Calculations on the (1 0 0) surface plane of Ag1 Al4 Cu2 in I4mm, tetragonal (4.1 Å thin film) with HSE06 hybrid DFT (remark: doubtful: it includes the strain energy of another functional's geometry) yield an E<sub>surf</sub> of 1.09 J/m².